Simulation summary

PBEsol on r²SCAN geometries gives [001](110) slip in tetragonal Sn (space group No. 141) (remark: not checked against measurements) a unstable stacking fault energy (relaxed only along the normal) of 247 mJ/m².
LAK on r²SCAN geometries gives an O atom (bonded to 2 In and 1 Ga; to 2 In and 2 Ga without the defect; 3.71 Å from the defect) at an O vacancy holding one H (charge -1; as H on metal; the missing O was bonded to 2 In and 1 Ga; nearest metals Ga at 1.5 Å, In at 2.0 Å, In at 2.4 Å, Ga at 3.0 Å and Ga at 3.4 Å) in indium gallium oxide (amorphous, 1 In per 2 Ga) (remark: such values missed their lab check; a learned potential made the glass; metals trap two of the electrons, and in HSE06 such forms are almost never as stable as charge +1) a quadrupole coupling C_Q of ¹⁷O of 4.37 MHz.
HSE06-D3(BJ)//r²SCAN+rVV10 gives the reaction Si-H* + Hf(NEtMe)4 → Si-NEtMe* + HfH(NEtMe)3 (ligand's swap with surface hydrogen) on Si(100)-2×1 with both atoms of every dimer capped by a single H (A = 1.18 nm² per surface cell) (remark: not checked against measurements) an overall barrier (largest rise from any state to a later one, desorption included) of 1.34 eV.
PBEsol on r²SCAN geometries gives Ru diffusion by exchange with a vacancy in hexagonal C1 W1 (space group No. 187) (W-site substitutional–vacancy pair, vacancy also on the W site) (remark: not checked against measurements) a solute-vacancy binding energy (positive if they attract) of 0.37 eV.
harmonic transition-state theory on r²SCAN+rVV10//rev-vdW-DF2 gives the formation of cyclo[C(CHCH<sub>3</sub>)CHCHCHCH]* and OH* from adsorbed ethylcyclopentadienyl and O* on Ir(111) (remark: the same calculation in rev-vdW-DF2 missed its lab check on barriers; the barrier may be too low, as DFT didn't follow the whole path) a log10 of the forward rate constant in s⁻¹ (200 °C, per site at unit coverages) of 2.3, a log10 of the forward rate constant in s⁻¹ (300 °C, per site at unit coverages) of 4.2, a log10 of the forward rate constant in s⁻¹ (400 °C, per site at unit coverages) of 5.5 and a log10 of the backward rate constant in s⁻¹ (300 °C, per site at unit coverages) of 0.8.
r²SCAN gives La on Hf's site in a stack of monoclinic HfO2(010) between W(110) electrodes (10.5 Å from the electrode's outer plane at interface 1, in the monoclinic HfO2, at a site bonded to 7 O, 9.4×10¹³ per cm²) (remark: one site in one model) a charge state at the electrode's Fermi level of -1 e, a number of Bader electrons that the electrode gains from the defect of -0.27, a Bader charge of the La atom of 2.14 e and a length of the La atom's shortest bond, to O of 2.24 Å.
PBE0-D3(BJ) gives the gas-phase reaction SbMe2(SH) → SbMe2 + SH a Sb-S distance to the leaving ligand in the reactant of 2.434 Å, a total Wiberg-Mayer bond order to the leaving ligand of 0.93, a relaxed force constant of the bond that breaks of 179 N/m, a Bader charge on the leaving ligand in the reactant of -0.45 e and an electronic dissociation energy to unrelaxed fragments of 281 kJ/mol.
rev-vdW-DF2 predicts that the dissociation of adsorbed CH<sub>3</sub>CC into adsorbed CH<sub>2</sub>CC and H on the Al/Rh-terminated RhAl(110) surface (remark: not checked against measurements) has a reaction energy (each species adsorbed separately) of 0.47 eV.
LDA predicts that Al<sub>0.67</sub>Sc<sub>0.33</sub>N (wurtzite), La content 16.7% of cation sites ((0001) film, biaxial strain ε = 0%, one quasi-random cation arrangement in an Al<sub>24</sub>Sc<sub>16</sub>La<sub>8</sub>N<sub>48</sub> cell) (remark: not checked against measurements) has a lattice constant a of 3.392 Å and a lattice constant c of 5.079 Å.
LC-ωPBE-D3(BJ)/SMD//B3LYP-D4 gives the aqueous cleavage of the Si-Si bond of Si(GeH3)2(OH)-SiH3 (a cluster model of SiGe) by HF (3 further explicit waters, etchant at 1 mol/L, associative path) (remark: this method missed its lab check; the change with temperature is unreliable) a log10 of the Eyring rate per bond in s⁻¹ (80 °C, 1 mol/L of etchant) of -5.1.
r²SCAN+rVV10//rev-vdW-DF2 gives the SiH<sub>3</sub>/CoSi(100) adsorption system (Co/Si-terminated, 20.5 Co/nm² preadsorbed) (in-plane cell area 1.17 nm²) (remark: the same calculation in rev-vdW-DF2 missed its lab check on clean surfaces; the energy of spin polarization is rev-vdW-DF2's; an adsorbed state may be short-lived; the slab's lower magnetic state isn't used) a formation energy (against SiH4(g) and H2(g)) of -2.67 eV.
r²SCAN predicts that an O atom (bonded to 2 In and 2 Zn; 3.16 Å from the defect) at an O vacancy holding one H (charge +1; as H on metal; the missing O was bonded to 1 In, 1 Ga and 1 Zn; nearest metals Zn at 2.0 Å, Ga at 2.0 Å, In at 2.5 Å, Ga at 2.7 Å and Ga at 3.1 Å) in amorphous form of InGaZnO<sub>4</sub> (remark: not checked against measurements; a learned potential made the glass; without the cell's charged background, about 0.2 eV higher per unit of positive charge; with the core hole its sign may differ) has an initial-state O 1s binding-energy shift (relative to its element's mean in the defect-free film) of 0.49 eV and an initial-state O 1s binding-energy shift (relative to the same atom without the defect) of -0.01 eV.